Q: What does PBEsol give for MnB2 in P6/mmm, hexagonal?
A: The modulus of elasticity in shear is 181 GPa and the elastic modulus is 441 GPa.

Q: What does r2SCAN+rVV10 give for LiMg2Te2I in Cmc21?
A: The modulus of elasticity in shear is 10 GPa and the elastic modulus is 26 GPa.

Q: What does r2SCAN give for TmCo4Sn6 in I-42m, tetragonal?
A: The modulus of elasticity in shear is 57 GPa and the elastic modulus is 145 GPa.

Task: estimate the r2SCAN result for Ni2PtRhO8 in P2/m, monoclinic.
Answer: modulus of elasticity in shear 112 GPa and elastic modulus 283 GPa